{"compound": "VSn2Se6", "space_group": "C2/m", "system": "+2% uniaxial strain along [010]", "method": "HSE06+D3(BJ)", "theoretical bandgap [eV]": 0.00}